CoMnNi2 (Pmmm, #47), (110) slab, 7.9 Å thick film; DFT (LDA) (remark: not the ground state; doubtful); near-Fermi-level density of states (DOS, window half-width ≈ 0.2 eV): 1.375 states/eV per atom; maximum local spin moment: 2.818 μB
TiCuAl (P3m1); rev-vdW-DF2 (remark: doubtful: it includes the strain energy of another functional's geometry); formation energy from the elements: -0.07 eV/atom
CoSe (P4/nmm, #129); PBE+D3(BJ); formation energy from the elements: -0.25 eV/atom [lab value: CoSe (P63/mmc): formation enthalpy = -14.6 kcal/mol (298 K)]
wurtzite CdSe; DFT-PBEsol; a-axis length: 4.308 Å; cell length c: 7.031 Å; theoretical density: 5.625 g/cm3; average nearest-neighbor distance: 2.636 Å; minimum atomic pair distance r_min: 2.636 Å [lab value: a = 4.3, c = 7.02 Å (hexagonal, single crystal), density = 5.66 g/cm³ (cadmoselite, wurtzite type, X-ray density)]
MoN2Ti (P-6, #174); PET-OMat-S (machine-learned potential); Voigt–Reuss–Hill shear modulus: 134.3 GPa; isotropic Young's modulus in the Voigt–Reuss–Hill (VRH) scheme: 348.0 GPa; elastic tensor component C11: 436.3 GPa; elastic tensor component C12: 224.1 GPa; elastic tensor component C13: 164.8 GPa; elastic tensor component C33: 580.7 GPa
zircon-type HfO4Si, point defect V(Si)^0, 36 atoms per supercell; DFT (LDA); total spin magnetic moment of the cell: 4 μB; maximum local spin moment: 0.830 μB
Mg5SSe3Te (Imm2, #44), (100) slab, 6.4 Å thick film; TPSS; calculated energy gap: 2.22 eV
AgCrS2 (R3m, #160), (11-20) slab, 5.2 Å thick film; DFT-PBEsol; workfunction: 4.99 eV
Ga3InP4 (Cm, #8); GLLB-SC; effective mass of electrons: 0.15 m_0
GeO4Sn (P2/c, #13), (001) slab, 7.6 Å thick film; DFT-r2SCAN (remark: doubtful: it includes the strain energy of another functional's geometry); specific surface energy: 1.80 J/m²
Mo2Si8TaW (Pmmm, #47), point defect O(i)^0, 24 atoms per supercell; DFT-r2SCAN; near-Fermi-level density of states (DOS, window half-width ≈ 0.4 eV): 0.185 states/eV per atom
Co2Mn2N (Cmmm, #65), point defect V(Mn)^0, 25 atoms per supercell; DFT-PBEsol; maximum atomic displacement in the host lattice: 0.082 Å
H4HfTi (R-3m, #166), point defect Zr(Hf), x_Zr = 14.3%; WC; near-Fermi-level density of states (DOS, window half-width ≈ 0.4 eV): 0.391 states/eV per atom
GeSi7 (R3m, #160), point defect Li(i)^0, 32 atoms per supercell; DFT-PBEsol; maximum atomic displacement in the host lattice: 0.091 Å
C2SiZr (R3m, #160); PBE0@PBE; calculated width of the largest electronic gap close to E_F: 2.579 eV; calculated E_gap (HOMO-LUMO): 2.579 eV
Al2GaO6Sc (R3, #146); DFT (LDA); Voigt–Reuss–Hill shear modulus: 110.8 GPa; isotropic Young's modulus in the Voigt–Reuss–Hill (VRH) scheme: 286.4 GPa; highest Γ-point phonon frequency of the simulation cell: 711.0 1/cm; mixing enthalpy with respect to R-3 GaAlO3 and R-3 ScAlO3: 9.360 meV atom⁻¹; Hill-averaged Poisson ratio: 0.292; longitudinal wave velocity of the polycrystalline aggregate: 8.963 km s⁻¹
tetragonal LaC2 (I4/mmm), (001) surface, 9.8 Å film; DFT-PBEsol; specific surface energy: 0.93 J/m²
NiS2 (Pnma), (001) surface, 8.3 Å film; DFT-PBE; average nearest-neighbor distance: 2.173 Å; separation of the film's two opposite outermost atomic planes: 7.641 Å; minimum atomic pair distance r_min: 2.052 Å
HfSi2N4 (Pm); PET-OMAD-S (machine-learned potential); cell volume per atom: 12.2 Å^3/atom
GeLi8O8Si (Amm2, #38); DFT-PBE; K_0: 87 GPa
MgO4Sn3 (I4mm, #107), nanosheet, number of layers: 1; PBE+D3(BJ); effective mass of electrons: 1.23 m_0
AlLaO6ScY (I-4, #82); SevenNet-l3i5 (machine-learned potential) (remark: doubtful: the cell and its end members may not have kept one structure); mixing enthalpy with respect to I-42m LaYAl2O6 and I-42m LaYSc2O6: 5.296 meV atom⁻¹
MgY2Te4 (P-6m2), neutral Y-on-Mg antisite, 28-atom cell, from the pure elements; DFT-PBE; energy of formation: -0.60 eV
Ge3Si2C (Imm2), neutral C vacancy, 30-atom cell; GFN1-xTB (tight binding); near-Fermi-level density of states (DOS, window half-width ≈ 0.4 eV): 0.182 states/eV per atom
cubic K3Sb, (110) slab, 8.7 Å thick film; DFT (LDA); specific surface energy: 0.36 J/m²
ScNbN2Br2 (Pmm2); MACE-MPA-0+D3(BJ) (machine-learned potential); lowest optical-branch frequency at the BZ center (negative for an imaginary mode): -181.0 1/cm
BiSbSTe2 (R3m), sheet, 1 layer; PBE+D3(BJ) (remark: doubtful); EA: 4.83 eV
η-AuSn4 (Ccce, #68), (001) slab, 9.8 Å thick film; DFT-PBE; near-Fermi-level density of states (DOS, window half-width ≈ 0.2 eV): 0.473 states/eV per atom
AgCuIn4 (I422, #97), (100) slab, 13.7 Å thick film; DFT-PBE; specific surface energy: 0.55 J/m²
rock-salt AsLa (Fm-3m, #225), (001) slab, 9.2 Å thick film; revPBE; workfunction: 3.35 eV
Ag2PdSn (P2_1/m, #11), (010) slab, 7.0 Å thick film; DFT-PBEsol; specific surface energy: 0.95 J/m²
InGaN2 (P3m1), (11-20) surface, 8.4 Å film; DFT-PBEsol; specific surface energy: 1.38 J/m²